Simulation summary

compound & symmetry & case & method & remark & result \\
\hline
Ag15 Cd8 Cu1 Ge8 Se32 & P1, #1 & - & HSEsol & - & formation energy -0.37 eV/atom \\
As2 Cs1 Ge2 Nb2 & I4/mmm, #139 & - & r2SCAN+rVV10 & - & density 6.80 g/cm³; energy above competing phases 83 meV/atom; cohesive energy 4.58 eV/atom; states at Fermi level 0.38 per eV per atom \\
BaAl₄O₇ (barium aluminum oxide) & Pmn2₁, #31 & - & a search for surface states (r2SCAN) & a learned potential puts a cut that couldn't be used 0.18 J/m² lower & theoretical part of the gap that surface states fill 2.40 eV; theoretical reach of filled surface states into the gap 2.39 eV; theoretical reach of empty surface states into the gap 0.01 eV \\
MgCu3 & R3m & - & r²SCAN & - & volume 13.5 Å³/atom \\
Li₂LaAlO₄ (lithium lanthanum aluminum oxide) & I-42m, #121 & - & HSE06 & - & volume 11.2 Å³/atom \\
Hg3 S2 Se1 & Cc, #9 & (0 2 1) surface plane & r2SCAN+rVV10 & - & surface energy 0.46 J/m2 \\
trilithium niobate & Pmn2₁, #31 & - & r²SCAN & - & bulk modulus 63 GPa \\
zinc indium telluride & I-4, #82 & - & HSE06 & - & volume 34.4 Å³/atom \\
Bi2CrV2WO14 & P-1 & (001) surface & r2SCAN+rVV10 & - & semilocal ionisation energy 9.32 eV; semilocal electron affinity 7.99 eV \\
ordered Ta₀.₅Nb₀.₅S₂ & P-6m2, #187 & - & r2SCAN+rVV10 & - & density 5.70 g/cm³; energy above competing phases 0 meV/atom; states at Fermi level 0.52 per eV per atom \\
ScNbSi (scandium niobium silicide) & I4/mmm, #139 & (0 0 1) surface plane & r²SCAN & - & work function 2.93 eV \\
V₂Si₂O₈(OH)₂·H₂O & P-1, #2 & (0 0 1) surface plane & r2SCAN+U+rVV10 & - & surface energy 0.18 J/m2 \\